crystal; space group; system; method; remark; result
a-Ga2O3; -; "O atom (bonded to 4 Ga; 2.94 Å from the defect) at interstitial H (charge +1; as a hydroxyl; nearest metals Ga at 2.5 Å, Ga at 2.7 Å, Ga at 2.8 Å, Ga at 2.8 Å and Ga at 2.8 Å)"; LAK on r2SCAN geometries; "such values missed their lab check; a learned potential made the glass"; ¹⁷O C_Q -1.05 MHz
aqueous cleavage of the Ge-O bond of GeH3-OH by H2O2 (keeping its O-O bond); -; 3 further explicit waters, etchant at 1 mol/L, associative path; LC-ωPBE-D3(BJ)/SMD//B3LYP-D4; "this method missed its lab check; no saddle was found, so a constrained structure stands in for it"; G(TS2) − G(separated reactants) for the Ge–O bond-breaking step at 25 °C 33.8 kJ mol⁻¹
amorphous SiO2 with 4.1 OH/nm²; -; "(cyclopentadienyl)trimethoxohafnium adsorbed on a full inhibitor layer of acetic acid (bound by AcOH + OH* → C2H3O2* + H2O; 3.4 per nm²), 1.45 nm² cell"; HSE06-D3(BJ)//r2SCAN+rVV10; "not checked against measurements; one patch of a glass that a learned potential made; the slab has a lower form"; energy of molecular adsorption, with negative values meaning bound -0.75 eV
halite-type AlN with gadolinium replacing 16.7% of the host cations; -; stress-free, one quasi-random Al40Gd8N48 cell; HSE06 on r2SCAN+rVV10 geometries; "not checked against measurements; 4f levels left out"; "ΔE_VBM with respect to the wurtzite phase (aligned at anion sites) 0.75 eV; CBM offset from the wurtzite phase with alignment at the anions -0.55 eV"
vacancy of Se beside a vacancy of Se across the layer in free-standing monolayer GeSe (puckered); -; -; r2SCAN+rVV10 + spin-orbit coupling; "an unsure charge correction; such values missed their lab check"; "(+/2+) double donor level above the valence band -0.71 eV; (+/2+) double donor level below the conduction band 2.28 eV; position of the +2/+1 defect transition level relative to E_vac -5.68 eV"
Ru(C2H5)Cp(CO)2 adsorbed on Ru(0001) precovered with 5.0 C2H5 per nm²; -; 1.59 nm² cell; rev-vdW-DF2; "the search may have missed a lower arrangement of the layer; a rough estimate, and no saddle; the path's top lies elsewhere"; energy cost of forcing the molecule through the layer, with respect to the gas 0.67 eV
surface reaction TiBr2(ads) + H(ads) → TiBr(ads) + HBr(ads) on Si-terminated C49 TiSi2(021) (a < c < b setting); -; -; r2SCAN+rVV10//rev-vdW-DF2; the same calculation in rev-vdW-DF2 missed its lab check; E_a relative to separately adsorbed reactants 1.71 eV
wurtzite beryllia; P6_3mc, #186; Cu interstitial (Cu_{i}); HSE06; this charge state isn't settled; "shortest Cu–O separation, defect charge -3 1.79 angstrom; shortest Cu–O separation, defect charge -4 1.91 angstrom"
amorphous InGaZnO4 quenched at 270 K/ps; -; "In atom (neighbours O at 2.02, 2.03, 2.08 and 2.12 Å; nearest metal Zn at 3.18 Å; 5.23 Å from the defect) at an O vacancy (charge +1; the missing O was bonded to 2 In and 1 Ga; nearest metals Ga at 1.8 Å, In at 2.0 Å, In at 2.5 Å, Ga at 3.5 Å and In at 3.5 Å)"; HSE06 on r2SCAN geometries; "not checked against measurements; a learned potential made the glass; this method's Ga and In couplings were 30 to 70% too small in two measured radicals; the isotropic part lacks core polarization; this form is never the stable one in HSE06"; "isotropic hyperfine constant A_iso of ¹¹⁵In 75.5 MHz; smallest-magnitude principal value of the ¹¹⁵In hyperfine tensor 72.1 MHz; principal hyperfine parameter A_ii of ¹¹⁵In (second largest in magnitude) 72.4 MHz; largest-magnitude principal value of the ¹¹⁵In hyperfine tensor 82.0 MHz"
monoclinic ZrO2; P21/c; Si on Zr's site, net spin 1 μB at charge +1 and 0 μB at charge 0, in a metastable form at charge +1; DD-r2SCAN; "from an extrapolated curve; such values missed their lab check"; "E(q = +1, R_eq of q = 0) − E(q = +1, R_eq of q = +1) 1.25 eV; Huang-Rhys parameter for charge state +1, from the relaxed geometry of charge state 0 30"
amorphous In-Zn-O with In:Zn = 1:5; -; "Zn atom (bonded to 3 O; to 4 O without the defect; 2.76 Å from the defect) at an O vacancy holding one H (charge -1; as H on metal; the missing O was bonded to 4 Zn; nearest metals Zn at 1.8 Å, Zn at 1.9 Å, Zn at 2.2 Å, Zn at 2.8 Å and Zn at 3.4 Å)"; LAK on r2SCAN geometries; "such values missed their lab check; a learned potential made the glass; it may ionize in a larger cell; metals trap two of the electrons, and in HSE06 such forms are almost never as stable as charge +1"; ⁶⁷Zn C_Q 51.0 MHz
H_O substitution in the TiN(001)/amorphous Al2O3/TiN(001) sandwich; -; 1.9 Å from the electrode's outer plane at interface 1, at a site bonded to 3 Al + 1 Ti, 8.6×10¹³ per cm²; LAK; "one site in one model; includes another atom's leaving its site"; "ΔN_Bader of the electrode due to the defect (positive for electrons gained) 0.77; net atomic charge of H from Bader analysis -0.84 e"
gas-phase reaction Si(CH3)3(NHSi(CH3)3) + HOSiH2OSiH2OH → Si(CH3)3(OSiH2OSiH2OH) + Si(CH3)3(NH2); -; "second reactant: a molecular model of a pair of neighbouring silanols; surface modeled: silica"; r2SCAN-D4//ωB97X-D3(BJ); not checked against measurements; 298 K reaction enthalpy -59.0 kJ mol⁻¹
silicon nitride wet-etch step in which water, aided by H3PO4, cleaves the Si-N bond of the model cluster Si(NH2)3-NH2 in aqueous solution; -; 3 further explicit waters, etchant at 1 mol/L, associative path; DLPNO-CCSD(T)/CBS//B3LYP-D4 plus ωB97M-V/SMD solvation; "this method missed its lab check; in ωB97M-V/SMD it lies below a neighboring minimum, so is no barrier from that side"; G(TS3, 2 H transfers) − ΣG(isolated reactants) at 25 °C -11.6 kJ mol⁻¹
N_Ir defect 3.5 Å beneath the Si-terminated (011) surface of IrSi; -; axes b < a < c, N relaxes off the site; rev-vdW-DF2; "this method missed its lab check on pure metals; a whole plane shifted sideways, so it may depend on the slab's size"; ΔE_sub (N from NH3(g) − 3/2 H2(g), Ir to Ir(s)) 2.39 eV
tetragonal (P42/nmc) Hf0.5Zr0.5O2 with Sc on 12.5% of the cation sites and compensating vacancies on 3.12% of the O sites; -; clamped to the polar phase's (111) plane at 0% biaxial strain, in its own lowest orientation, one quasi-random Hf14Zr14Sc4O62 cell; r2SCAN; not checked against measurements; average high-frequency dielectric constant ε_∞ 4.83
Hg; R-3m; r2SCAN structure; PBEsol; the lattice has imaginary phonons at 295 K in one or more functionals; average carrier speed at the Fermi level 14.2 ×10⁵ m/s
reaction AlH(dmap)* → AlH* + dmap* on Al/Ni-terminated NiAl(110); -; dmap: 1-dimethylamino-2-propoxide; harmonic transition-state theory on RPBE//rev-vdW-DF2; -; "log10 of the forward rate constant in s⁻¹ at 200 °C -3.7; log10 of the forward rate constant in s⁻¹ at 300 °C -0.7; log10 of the forward rate constant in s⁻¹ at 400 °C 1.5; log10 of the backward rate constant in site⁻¹ s⁻¹ at 300 °C and unit coverages 8.9"
amorphous SiOₓ with x = 1.75 (modelled as Si40O70); -; reaction Si-Si + H2O → Si-OH + H-Si of one molecule with one Si-Si bond, at one 2.32 Å bond picked for a low transition state and as typical, with the attacked Si bonded to 3 O and 1 Si, and the leaving Si to 3 O and 1 Si at angles of 103°, 111° and 119° to the bond; transition-state theory on r2SCAN+rVV10; "not checked against measurements; the glass is a bond-switching model; other bonds change too; no tunnelling or back reaction"; log10 prefactor (s⁻¹, incl. ZPE term, 900 °C) 12.0
gaseous MgCp(OtBu); -; -; PBE0-D3(BJ); -; "permanent dipole moment 1.30 D; highest occupied molecular orbital eigenvalue, ε_HOMO -6.74 eV; computed HOMO-LUMO energy gap 6.17 eV; ZPVE 548.4 kJ mol⁻¹; S°(298 K) 446 J/(mol K); wavenumber of the strongest IR-active mode in the harmonic approximation 1282 1/cm"
surface reaction IrCl3(ads) + Si(ads) → IrCl2(ads) + SiCl(ads) on Ir(111); -; -; rev-vdW-DF2; the barrier may be too low, as DFT didn't follow the whole path; "r(Ir···Cl) of the scissile bond in the transition structure 2.38 angstrom; Cl–Si distance in the transition state, forming bond 2.77 angstrom; rigid-slab imaginary frequency at the first-order saddle point, given as a positive number 94 1/cm; q_Bader(ads) at the TS 0.39 e; zero-point vibrational energy correction to the forward reaction barrier -0.01 eV"
gas-phase ion-pair formation e⁻ + YCl3(SMe2) → YCl2(SMe2)⁺ + Cl⁻ + e⁻; -; -; r2SCAN-D4//ωB97X-D3(BJ); not checked against measurements; thermodynamic energy threshold E_thr at 0 K 7.51 eV
c-silicon; -; Tc substitutional (Tc_{Si}), charge 0, spin 1/2, about D2d symmetry, nucleus: Si with 4 Si at 2.35 to 2.36 Å, 3.87 Å from the atom with the most spin, mean of 8 alike; HSE06; -; "spin density integrated over the atom's Voronoi cell 0.002 electrons; N_p↑ − N_p↓ in the atom's PAW sphere 0.002 electrons"
the gas-phase reaction SiH3(NEt2) → SiH3(NHEt) + C2H4; -; -; CCSD(T)//PBE0-D3(BJ); not checked against measurements; ΔH_298K for the reaction 69.0 kJ mol⁻¹
amorphous In-Ga-Zn oxide (In:Ga:Zn = 5:1:6); -; "In atom (neighbours O at 2.14, 2.16, 2.16, 2.17 and 2.27 Å; nearest metal Zn at 3.00 Å; 3.46 Å from the defect) at interstitial H (charge 0; as H on metal; nearest metals Zn at 1.8 Å, Zn at 1.8 Å, In at 2.1 Å, Zn at 2.9 Å and In at 3.5 Å)"; r2SCAN; "a learned potential made the glass; the structure isn't a minimum in HSE06; this method's Ga and In couplings were 30 to 70% too small in two measured radicals; the isotropic part lacks core polarization; this form is never the stable one in HSE06"; "isotropic hyperfine constant A_iso of ¹¹⁵In -44.4 MHz; smallest-magnitude principal value of the ¹¹⁵In hyperfine tensor -44.0 MHz; principal hyperfine parameter A_ii of ¹¹⁵In (second largest in magnitude) -44.3 MHz; largest-magnitude principal value of the ¹¹⁵In hyperfine tensor -44.8 MHz"
unsupported 6-cation-layer (010) slab cleaved from ferroelectric o-HfO2 (Pca21); -; polar axis c, bare; one-shot HSE06 on r2SCAN+rVV10 orbitals and geometries; not checked against measurements; "surface energy per unit area (mean of both faces) 1.93 J m⁻²; energy with respect to the bulk monoclinic (P21/c) phase 601.4 meV per cation; parent-crystal ΔE vs. bulk monoclinic (P21/c) 71.9 meV per cation"
monoclinic P21/c ZrO2 doped with 9.38% Ti on the cation sites; -; stress-free, one quasi-random Zr29Ti3O64 cell; r2SCAN; not checked against measurements; average high-frequency dielectric constant ε_∞ 5.00
Zn(C2H5)F(a) → ZnF(a) + C2H5(a) on the tungsten (110) surface; -; -; harmonic transition-state theory on r2SCAN+rVV10//rev-vdW-DF2; "the same calculation in rev-vdW-DF2 missed its lab check on barriers; no saddle, as the path falls straight to the products; further bonds break past the saddle"; "log10 of the backward rate constant in site⁻¹ s⁻¹ at 300 °C and unit coverages 6.4; log10 of the reaction probability per gas-surface collision at 300 °C 0.0"
amorphous TiO2 with 4.1 OH per nm²; -; "reaction C6H11O* + H* → C6H12O at a full inhibitor layer of 3-hexyne (bound by hexyne + H* → C6H11*; 2.7 per nm²), 1.46 nm² cell"; transition-state theory on optB88-vdW//r2SCAN+rVV10; "r2SCAN+rVV10 missed its lab check on layers' densities and losses; one patch of a glass that a learned potential made; the loss may only thin the layer"; "log10 of the site-normalised net rate (s⁻¹) at 150 °C, parallel reactions not considered -7.2; log10 of the site-normalised net rate (s⁻¹) at 250 °C, parallel reactions not considered -2.2; log10 of the site-normalised net rate (s⁻¹) at 350 °C, parallel reactions not considered 1.2; log10 of the site-normalised net rate (s⁻¹) at 450 °C, parallel reactions not considered 3.7"
non-crystalline In–Ga–Zn oxide with [In]:[Ga]:[Zn] = 4:1:1; -; "O atom (bonded to 2 In and 1 Ga; 3.06 Å from the defect) at an O vacancy holding one H (charge -1; as H on metal; the missing O was bonded to 4 In; nearest metals Ga at 1.7 Å, In at 1.7 Å, In at 1.8 Å, In at 3.2 Å and Zn at 3.6 Å)"; HSE06 on r2SCAN geometries; "such values missed their lab check; a learned potential made the glass; it may ionize in a larger cell; metals trap two of the electrons, and in HSE06 such forms are almost never as stable as charge +1; the sign means little, as η is near 1"; ¹⁷O C_Q -3.68 MHz
the gas-phase dissociation SnHEt⁺ → SnEt⁺ + H; -; -; ωB97M-V//ωB97X-D3(BJ); not checked against measurements; ΔE of dissociation at 0 K 1.42 eV
the gas-phase reaction Hf(N(CH3)2)3Cp + cyclo[NHSiH2NHSiH2] → Hf(cyclo[NSiH2NHSiH2])(N(CH3)2)2Cp + HN(CH3)2; -; "second reactant: a molecular model of a silazane ring of two Si; surface modeled: silicon nitride"; ωB97M-V//ωB97X-D3(BJ); "not checked against measurements; a structure keeps a stray imaginary mode"; "298 K reaction enthalpy -40.4 kJ mol⁻¹; free enthalpy of reaction Δ_rG at 100 °C and 1 bar -38.4 kJ mol⁻¹; free enthalpy of reaction Δ_rG at 200 °C and 1 bar -37.5 kJ mol⁻¹; free enthalpy of reaction Δ_rG at 300 °C and 1 bar -36.6 kJ mol⁻¹; free enthalpy of reaction Δ_rG at 400 °C and 1 bar -35.5 kJ mol⁻¹"